First-principles data

WMoGe2Si2 in P4mm was studied in PET-OMat-S (machine-learned potential), where its enthalpy of formation equals -0.2 eV/atom.
NaO<sub>5</sub>V<sub>2</sub> in #31 was studied in PBE+U, where its enthalpy of formation equals -2.4 eV/atom.
Within DFT-PBEsol, Hf3VO8 in Cmmm is found to have an enthalpy of formation of -3.2 eV/atom.
perovskite cesium calcium fluoride was studied in DFT-PBEsol, where its enthalpy of formation equals -3.5 eV/atom.
Within MS2, a two-dimensional crystal of Ga<sub>2</sub>SeTe<sub>2</sub> is found to have an enthalpy of formation of -0.3 eV/atom.
N<sub>3</sub>NbTa<sub>2</sub> in #164 was studied in DFT-PBE, where its enthalpy of formation equals -1.2 eV/atom.
Within SevenNet-0 (machine-learned potential), TiNbCo2 in Pmm2 is found to have an enthalpy of formation of -0.2 eV/atom.
Within SevenNet-l3i5 (machine-learned potential), Ba3TaTi2O9 in P4/mmm is found to have an enthalpy of formation of -3.0 eV/atom.
Within SevenNet-0 (machine-learned potential), BiLiO<sub>6</sub>Zr<sub>2</sub> in #146 is found to have an enthalpy of formation of -2.6 eV/atom.
Nb<sub>2</sub>S<sub>3</sub>Se in #6 was studied in PET-MAD-S 1.6 (machine-learned potential) (remark: doubtful: it includes the strain energy of another functional's geometry), where its enthalpy of formation equals -1.1 eV/atom.
PtSi<sub>5</sub>W<sub>2</sub> in #123 was studied in DFT-PBEsol, where its enthalpy of formation equals 0.2 eV/atom.
Within PBE+U, CrNd<sub>2</sub>O<sub>6</sub>Sb in #107 is found to have an enthalpy of formation of -2.7 eV/atom.